{"compound": "Nb2Si4C3Ge3", "space_group": "P3m1", "method": "PET-OMAD-S (machine-learned potential)", "E_form [eV per atom]": 0.18}
{"compound": "CaMgV2P4", "space_group": "P4/mmm", "method": "DFT-PBEsol", "remark": "doubtful: it includes the strain energy of another functional's geometry", "E_form [eV per atom]": -0.38}
{"compound": "CdHgV4O8", "space_group": "F-43m", "method": "DFT (LDA)", "remark": "not the ground state", "E_form [eV per atom]": -2.05}
{"compound": "HfTi2W3N6", "space_group": "P3m1", "method": "LAK", "remark": "doubtful: it includes the strain energy of another functional's geometry", "E_form [eV per atom]": -0.79}
{"compound": "CdHgCl4", "space_group": "P-4m2", "method": "PET-OMat-S+D3(BJ) (machine-learned potential)", "E_form [eV per atom]": -1.04}
{"compound": "CaCdSn2", "space_group": "P4/mmm", "method": "optB88-vdW", "E_form [eV per atom]": -0.44}
{"compound": "InSc2BN4", "space_group": "Cm", "method": "SevenNet-0 (machine-learned potential)", "E_form [eV per atom]": -0.87}
{"compound": "Pb6C5Ge", "space_group": "P3m1", "method": "DFT-PBE", "remark": "doubtful: it includes the strain energy of another functional's geometry", "E_form [eV per atom]": 1.33}
{"compound": "MgB2Br8", "space_group": "P-3m1", "method": "PBEsol+D3", "E_form [eV per atom]": -0.90}
{"compound": "TaVH", "space_group": "Cm", "method": "DFT-r2SCAN", "remark": "doubtful: it includes the strain energy of another functional's geometry", "E_form [eV per atom]": -0.15}
{"compound": "In3AlN4", "space_group": "P3m1", "method": "PET-OMat-S (machine-learned potential)", "E_form [eV per atom]": -0.25}
{"compound": "TaVSe5", "space_group": "I4mm", "method": "PET-OMat-S (machine-learned potential)", "E_form [eV per atom]": -0.21}
{"compound": "rocksalt PbTe", "space_group": "Fm-3m", "observed": "formation enthalpy -68.6 kJ/mol (altaite, 298.15 K)", "method": "revPBE", "E_form [eV per atom]": -0.45}
{"compound": "Mn2GeB", "space_group": "Pmn21", "method": "MACE-MPA-0 (machine-learned potential)", "E_form [eV per atom]": -0.07}
{"compound": "HfTaC2", "space_group": "P4/mmm", "method": "DFT-PBE", "E_form [eV per atom]": -0.85}
{"compound": "AlB4N3Sb2", "space_group": "Cm", "method": "DFT-r2SCAN", "remark": "doubtful: it includes the strain energy of another functional's geometry", "E_form [eV per atom]": 0.02}
{"compound": "Au6CTe", "space_group": "P-6m2", "method": "DFT-PBE", "E_form [eV per atom]": 0.75}
{"compound": "B2 ZrRu", "space_group": "Pm-3m", "observed": "formation enthalpy -150 kJ/mol, or -0.79 eV/atom (calorimetry)", "method": "DFT-PBEsol", "E_form [eV per atom]": -0.64}
{"compound": "Nb4Al3C6", "space_group": "P63/mmc", "method": "DFT-PBEsol", "E_form [eV per atom]": -0.39}
{"compound": "CoAuSn8", "space_group": "C222", "method": "DFT-PBEsol", "E_form [eV per atom]": -0.13}
{"compound": "AlB2N3", "space_group": "P-3m1", "method": "rev-vdW-DF2", "E_form [eV per atom]": -0.61}
{"compound": "Ge3Si3N8", "space_group": "R-3m", "method": "WC", "remark": "doubtful: it includes the strain energy of another functional's geometry", "E_form [eV per atom]": -0.66}
{"compound": "W4NS", "space_group": "I-4m2", "method": "AM05", "E_form [eV per atom]": 0.33}
{"compound": "PbTiO3", "space_group": "P4mm", "observed": "formation enthalpy -1198.7 kJ/mol (macedonite, 298.15 K)", "method": "rVV10", "E_form [eV per atom]": -2.56}
{"compound": "NbWTe4", "space_group": "P-6m2", "method": "rev-vdW-DF2", "E_form [eV per atom]": -0.24}
{"compound": "MgCd2Zn2O5", "space_group": "R3m", "method": "WC", "remark": "doubtful: it includes the strain energy of another functional's geometry", "E_form [eV per atom]": -1.45}
{"compound": "Sr2ZrTiO6", "space_group": "Pmm2", "method": "MACE-MPA-0 (machine-learned potential)", "E_form [eV per atom]": -3.31}
{"compound": "AlVO4", "space_group": "Cmmm", "method": "DFT-PBE", "E_form [eV per atom]": -2.49}
{"compound": "Nb2CAl MAX phase", "space_group": "P63/mmc", "method": "WC", "remark": "doubtful: it includes the strain energy of another functional's geometry", "E_form [eV per atom]": -0.60}
{"compound": "In5AlN4P2", "space_group": "Cm", "method": "PBE+D3(BJ)", "remark": "doubtful: it includes the strain energy of another functional's geometry", "E_form [eV per atom]": -0.10}
{"compound": "Pt6BiSb", "space_group": "I4mm", "method": "DFT-PBE", "E_form [eV per atom]": -0.11}
{"compound": "Li2ZrSeO6", "space_group": "R3", "method": "DFT (LDA)", "remark": "doubtful: it includes the strain energy of another functional's geometry", "E_form [eV per atom]": -2.21}